Simulation summary

compound, symmetry, case, method, remark, result
Ge–Si bond oxidation in Ge(SiH3)3-SiH3 (SiGe cluster model) by aqueous H2O2, -, "single-step oxidation in 1 M etchant, 3 extra water molecules treated explicitly", PBE0-D3(BJ)/SMD//B3LYP-D4, this method missed its lab check, "reactant-complex free energy at 25 °C, referenced to the free reactants 28.6 kJ mol⁻¹; Gibbs energy of the transition state relative to the separated reactants (Ge-O forms, Si-O forms, Ge-Si breaks, O-O breaks and 3 H transfers, 25 °C) 112.6 kJ/mol; relative free energy of the product complex (PC) at 25 °C, with the sum of the isolated reactants set to zero -361.0 kJ mol⁻¹"
N solute at the (11-24)[1-100] STGB in hcp Ru, -, solute coverage 1.55 atoms/nm², r²SCAN, this method missed its lab check, solute segregation energy from its most stable site in bulk Ru to the most favourable segregation site (negative for exothermic segregation) -1.81 eV
InGaZnO4, P2/m, "vacancy of In, Ga and Zn ordered in rows, charge -1, spin 1, on the In site with 6 O at a mean 2.19 Å, about C2h symmetry, nucleus: Ga with 5 O at 1.86 to 2.21 Å, 3.97 Å from the atom with the most spin, mean of 4 alike", r²SCAN on HSE06 geometries, this charge is never the stable one; the isotropic part lacks core polarization; in a test radical the isotropic part was over 25% off the all-electron value, gallium-69 contact hyperfine constant -4.34 MHz; dipolar hyperfine coupling T(⁶⁹Ga) (A∥ = A_iso + 2T) 0.18 MHz
*MoO2Cl2 → *MoO2Cl + *Cl on Mo(110) predosed with oxygen to 6.2 atoms nm⁻², -, supercell area of 1.12 nm², r²SCAN+rVV10//rev-vdW-DF2, "the same calculation in rev-vdW-DF2 missed its lab check on clean surfaces' barriers; the layer rearranges into a higher form than its reference, and a lower one may exist; no saddle, and the path may rise further", "top of the proposed energy profile, with the gas-phase reactant as the zero of energy -4.39 eV"